1. LiBaBr3 (#167): HSE06 calculated band gap 5.27 eV
2. Bi4SnTe7 (#164): optB86b-vdW calculated band gap 0.33 eV
3. Li4O(SO4) (#5): r²SCANh calculated band gap 5.90 eV
4. Mn2TlAsTe (P4/mmm): HSE06 calculated band gap 1.02 eV
5. bismuthinite (Bi2S3): G0W0 with spin-orbit coupling calculated band gap 1.59 eV; vs measured: band gap = 1.3 eV (orthorhombic)
6. SrPb3F8 (#139): PBE0 calculated band gap 6.71 eV
7. RbNb2MoRe3Te6 (#6): HSE06 calculated band gap 0.84 eV
8. RuIr2Zn (#63): PBE calculated band gap 0.00 eV
9. NaGaS2 (I-42d): r²SCAN+rVV10 calculated band gap 3.25 eV
10. Ta3WOs4B2 (#127): PBE calculated band gap 0.00 eV
11. Ti2SiO6 (#21): HSE06 calculated band gap 5.39 eV
12. BP2 (#36): r²SCAN+rVV10 calculated band gap 0.31 eV